Computed values

[vdW-DF-cx] VRuSi (P63/mmc) (remark: doubtful: it includes the strain energy of another functional's geometry): formation energy = -0.50 eV per atom
[SevenNet-l3i5 (machine-learned potential)] Ca2GeO4 (Ama2): formation energy = -2.50 eV per atom
[r2SCAN+SOC] rubidium silver carbide RbAgC2 (P4/mmm): formation energy = 0.27 eV per atom
[WC] Mo3B4 (Immm): formation energy = -0.47 eV per atom
[PET-OMAD-S (machine-learned potential)] Bi3Ga3InP (P3m1): formation energy = 0.06 eV per atom
[OFR2] HfRuCoZn intermetallic (F-43m): formation energy = -0.31 eV per atom
[GGA-PBEsol] In3GaP4 (R-3m): formation energy = -0.03 eV per atom
[HSE] Pt4Cu3 (R3): formation energy = -0.17 eV per atom
[DFT-LDA] Y2PtAu intermetallic (Amm2) (remark: doubtful: it includes the strain energy of another functional's geometry): formation energy = -1.08 eV per atom
[GGA-PBEsol] potassium barium sulfide K2BaS2 (I4/mmm): formation energy = -1.19 eV per atom
[AM05] rhodium cobalt palladium arsenide RhCoPd2As2 (P-4m2) (remark: doubtful: it includes the strain energy of another functional's geometry): formation energy = -0.42 eV per atom
[BLYP] SrNiAuZn intermetallic (R3m): formation energy = -0.48 eV per atom
[MS0] Mg2Sc6CO (Fm-3m): formation energy = -0.85 eV per atom
[GGA-PBEsol] molybdenum phosphide MoP (Cmcm): formation energy = -0.48 eV per atom
[rev-vdW-DF2] MgGaAl (I4mm): formation energy = -0.03 eV per atom
[WC] Be2CdHgS4 (I-4) (remark: doubtful: it includes the strain energy of another functional's geometry): formation energy = -0.75 eV per atom
[r2SCAN+SOC] MoWRh4Cu2 intermetallic (Cmmm): formation energy = -0.15 eV per atom
[HSE] CaRhNiPb2 intermetallic (I-4m2): formation energy = -0.21 eV per atom
[r2SCAN+rVV10] YSc3Cu4 intermetallic (P4/mmm) (remark: doubtful: it includes the strain energy of another functional's geometry): formation energy = -0.25 eV per atom
[GGA-PBEsol] gold magnesium gallium oxide AuMg2GaO4 (I-42m): formation energy = -1.82 eV per atom
[r2SCAN+SOC] C2SiSnV4 (P-6m2): formation energy = -0.49 eV per atom
[SOGGA] Ir7Sn intermetallic (Fm-3m): formation energy = 0.01 eV per atom
[PET-OMat-S (machine-learned potential)] BeSSeTeZn2 (Cm): formation energy = -0.63 eV per atom
[r2SCAN+rVV10] Al2NP (R3m): formation energy = -0.85 eV per atom